{"compound": "Ti3NiSi4", "space_group": "Pmm2", "system": "at 8 GPa", "method": "AM05", "density of electronic states g(E) within roughly 0.2 eV on either side of the Fermi level [states/eV per atom]": 0.566}
{"compound": "AgAl3", "space_group": "P-6m2, #187", "method": "PBEsol", "remark": "doubtful", "density of electronic states g(E) within roughly 0.2 eV on either side of the Fermi level [states/eV per atom]": 0.435, "Fermi-surface average of v_F [10⁵ m/s]": 8.128}
{"compound": "B1 lanthanum arsenide", "method": "MS2", "remark": "doubtful", "density of electronic states g(E) within roughly 0.2 eV on either side of the Fermi level [states/eV per atom]": 0.069}
{"compound": "Au2Cu2InAg", "space_group": "I4mm, #107", "method": "PBEsol", "density of electronic states g(E) within roughly 0.2 eV on either side of the Fermi level [states/eV per atom]": 0.343}
{"compound": "Pb2OTe", "space_group": "R-3m, #166", "method": "PBEsol", "remark": "doubtful", "density of electronic states g(E) within roughly 0.2 eV on either side of the Fermi level [states/eV per atom]": 0.031}
{"compound": "WVS3Se", "space_group": "P3m1, #156", "system": "+0.8% biaxial strain in the (0001) plane", "method": "PBE+D3(BJ)", "density of electronic states g(E) within roughly 0.2 eV on either side of the Fermi level [states/eV per atom]": 0.244, "spin polarization P close to the Fermi level [%]": -35.98, "maximum atom-resolved spin moment [Bohr magnetons]": 0.670, "total energy per atom referenced to zero strain [meV atom⁻¹]": 1.757, "average in-plane normal stress (+ tensile, − compressive) [GPa]": 1.949}
{"compound": "CsCl-type AuZn", "method": "LDA", "density of electronic states g(E) within roughly 0.2 eV on either side of the Fermi level [states/eV per atom]": 0.238, "Fermi-surface average of v_F [10⁵ m/s]": 14.56, "direction-averaged Drude plasma frequency [eV]": 9.778, "mean ρ_0 × λ over crystal directions [10⁻¹⁶ Ω m²]": 8.014}
{"compound": "Sb2POBr", "space_group": "P4/nmm, #129", "system": "on the lattice of Sb2POCl", "method": "LDA", "density of electronic states g(E) within roughly 0.2 eV on either side of the Fermi level [states/eV per atom]": 0.167}